ZrMoSi (Pmmn, orthorhombic) was studied in DFT-r2SCAN, where its mean Bader atomic volume of zirconium equals 15.2 Å3, its mean Bader atomic volume of molybdenum equals 16.1 Å3 and its mean Bader atomic volume of silicon equals 19.9 Å3. Within DFT-r2SCAN, ordered Y3PtSe1.5S0.5 (C2/m, monoclinic) is found to have a mean Bader atomic volume of yttrium of 15.6 Å3, a mean Bader atomic volume of platinum of 35.0 Å3, a mean Bader atomic volume of selenium of 32.7 Å3 and a mean Bader atomic volume of sulfur of 28.5 Å3. C3H6AgClN4 (Pnma, orthorhombic) was studied in r2SCAN+rVV10, where its mean Bader atomic volume of silver equals 23.6 Å3, its mean Bader atomic volume of carbon equals 9.1 Å3, its mean Bader atomic volume of nitrogen equals 10.9 Å3, its mean Bader atomic volume of hydrogen equals 5.9 Å3 and its mean Bader atomic volume of chlorine equals 30.8 Å3. La2Cu4ZnSn (P-3m1, trigonal) was studied in DFT-r2SCAN, where its mean Bader atomic volume of lanthanum equals 23.3 Å3, its mean Bader atomic volume of copper equals 17.7 Å3, its mean Bader atomic volume of zinc equals 18.1 Å3 and its mean Bader atomic volume of tin equals 25.4 Å3. Within DFT-r2SCAN, Fe2RhPt5 (Pbam) is found to have a mean Bader atomic volume of iron of 9.6 Å3, a mean Bader atomic volume of rhodium of 14.3 Å3 and a mean Bader atomic volume of platinum of 16.5 Å3. Nb14RhPd (Cmmm) was studied in DFT-r2SCAN, where its mean Bader atomic volume of niobium equals 17.1 Å3, its mean Bader atomic volume of rhodium equals 20.4 Å3 and its mean Bader atomic volume of palladium equals 19.8 Å3. TaRh2Cu (P4/mmm, tetragonal) was studied in DFT-r2SCAN, where its mean Bader atomic volume of tantalum equals 12.5 Å3, its mean Bader atomic volume of rhodium equals 16.1 Å3 and its mean Bader atomic volume of copper equals 11.3 Å3. Cr5(PO4)4 (P-1) was studied in r2SCAN+U, where its mean Bader atomic volume of chromium equals 10.0 Å3, its mean Bader atomic volume of phosphorus equals 2.8 Å3 and its mean Bader atomic volume of oxygen equals 14.7 Å3. Li2ZnGeS4 (Pc, monoclinic) was studied in DFT-r2SCAN, where its mean Bader atomic volume of lithium equals 3.7 Å3, its mean Bader atomic volume of zinc equals 13.3 Å3, its mean Bader atomic volume of germanium equals 12.8 Å3 and its mean Bader atomic volume of sulfur equals 31.7 Å3. Within DFT-r2SCAN, BaNiSn (P21/c) is found to have a mean Bader atomic volume of barium of 29.0 Å3, a mean Bader atomic volume of nickel of 20.1 Å3 and a mean Bader atomic volume of tin of 33.6 Å3. CuSn2S4 (Fd-3m, cubic) was studied in DFT-r2SCAN, where its mean Bader atomic volume of copper equals 14.3 Å3, its mean Bader atomic volume of tin equals 16.2 Å3 and its mean Bader atomic volume of sulfur equals 25.4 Å3. HgSe (Pnma, orthorhombic) was studied in r2SCAN+rVV10, where its mean Bader atomic volume of mercury equals 25.9 Å3 and its mean Bader atomic volume of selenium equals 28.8 Å3. Within DFT-r2SCAN, LaGaOS2 (Pca2_1, orthorhombic) is found to have a mean Bader atomic volume of lanthanum of 19.8 Å3, a mean Bader atomic volume of gallium of 12.2 Å3, a mean Bader atomic volume of oxygen of 13.2 Å3 and a mean Bader atomic volume of sulfur of 27.9 Å3. Within r2SCAN+rVV10, Pd4SnTe5 (C2/m, monoclinic) is found to have a mean Bader atomic volume of palladium of 18.8 Å3, a mean Bader atomic volume of tin of 18.6 Å3 and a mean Bader atomic volume of tellurium of 31.1 Å3. Within DFT-r2SCAN, HfNbMo4 (Cmmm, orthorhombic) is found to have a mean Bader atomic volume of hafnium of 13.9 Å3, a mean Bader atomic volume of niobium of 15.9 Å3 and a mean Bader atomic volume of molybdenum of 17.7 Å3. Within DFT-r2SCAN, ScZrZn4 (F-43m, cubic) is found to have a mean Bader atomic volume of scandium of 12.3 Å3, a mean Bader atomic volume of zirconium of 17.9 Å3 and a mean Bader atomic volume of zinc of 17.4 Å3. Within DFT-r2SCAN, YPd3Zn2 (P6_3/mmc, hexagonal) is found to have a mean Bader atomic volume of yttrium of 14.8 Å3, a mean Bader atomic volume of palladium of 19.8 Å3 and a mean Bader atomic volume of zinc of 13.5 Å3. Within DFT-r2SCAN, Rh2PtZn (I-4m2, tetragonal) is found to have a mean Bader atomic volume of rhodium of 14.5 Å3, a mean Bader atomic volume of platinum of 16.9 Å3 and a mean Bader atomic volume of zinc of 10.1 Å3. Within DFT-r2SCAN, Y4Ir4Ga (C2/m, monoclinic) is found to have a mean Bader atomic volume of yttrium of 15.4 Å3, a mean Bader atomic volume of iridium of 27.7 Å3 and a mean Bader atomic volume of gallium of 16.4 Å3. Within DFT-r2SCAN, K3SrAc2O6 (C2/m, monoclinic) is found to have a mean Bader atomic volume of potassium of 20.4 Å3, a mean Bader atomic volume of strontium of 17.6 Å3, a mean Bader atomic volume of actinium of 22.4 Å3 and a mean Bader atomic volume of oxygen of 18.4 Å3. Within DFT-r2SCAN, Zn4Ta2O9 (Pbcn) is found to have a mean Bader atomic volume of zinc of 8.8 Å3, a mean Bader atomic volume of tantalum of 9.4 Å3 and a mean Bader atomic volume of oxygen of 12.3 Å3. Within r2SCAN+U+rVV10, RbInVBr6 (P-31c) is found to have a mean Bader atomic volume of rubidium of 29.3 Å3, a mean Bader atomic volume of indium of 15.3 Å3, a mean Bader atomic volume of vanadium of 12.2 Å3 and a mean Bader atomic volume of bromine of 38.3 Å3. Within DFT-r2SCAN, Zr3Ti2Ni3 (P63/mcm) is found to have a mean Bader atomic volume of zirconium of 17.0 Å3, a mean Bader atomic volume of titanium of 11.2 Å3 and a mean Bader atomic volume of nickel of 19.7 Å3. Within r2SCAN+rVV10, Sr2ZnSe3 (Pnma, orthorhombic) is found to have a mean Bader atomic volume of strontium of 19.4 Å3, a mean Bader atomic volume of zinc of 14.0 Å3 and a mean Bader atomic volume of selenium of 35.0 Å3. Within r2SCAN+U, Ce2Br5 (P21/m) is found to have a mean Bader atomic volume of cerium of 22.8 Å3 and a mean Bader atomic volume of bromine of 35.8 Å3. TiIrGe (P-62c, hexagonal) was studied in DFT-r2SCAN, where its mean Bader atomic volume of titanium equals 9.8 Å3, its mean Bader atomic volume of iridium equals 21.5 Å3 and its mean Bader atomic volume of germanium equals 15.1 Å3. Within DFT-r2SCAN, Al5P3Se3 (Pmm2, orthorhombic) is found to have a mean Bader atomic volume of aluminum of 6.4 Å3, a mean Bader atomic volume of phosphorus of 35.1 Å3 and a mean Bader atomic volume of selenium of 36.9 Å3. La6Ir3Pd (P2_1/m, monoclinic) was studied in DFT-r2SCAN, where its mean Bader atomic volume of lanthanum equals 25.9 Å3, its mean Bader atomic volume of iridium equals 34.9 Å3 and its mean Bader atomic volume of palladium equals 34.4 Å3. Within DFT-r2SCAN, La2Pt3Sb (Fmmm, orthorhombic) is found to have a mean Bader atomic volume of lanthanum of 21.4 Å3, a mean Bader atomic volume of platinum of 25.6 Å3 and a mean Bader atomic volume of antimony of 26.3 Å3. CaSnO2S (P4mm, tetragonal) was studied in DFT-r2SCAN, where its mean Bader atomic volume of calcium equals 12.4 Å3, its mean Bader atomic volume of tin equals 13.1 Å3, its mean Bader atomic volume of oxygen equals 14.1 Å3 and its mean Bader atomic volume of sulfur equals 31.6 Å3. KNaBeI4 (P2_1/m, monoclinic) was studied in r2SCAN+rVV10, where its mean Bader atomic volume of potassium equals 23.1 Å3, its mean Bader atomic volume of sodium equals 10.9 Å3, its mean Bader atomic volume of beryllium equals 2.6 Å3 and its mean Bader atomic volume of iodine equals 53.0 Å3. La12Cr5C15 (P-62m, hexagonal) was studied in DFT-r2SCAN, where its mean Bader atomic volume of lanthanum equals 21.8 Å3, its mean Bader atomic volume of chromium equals 14.6 Å3 and its mean Bader atomic volume of carbon equals 15.7 Å3.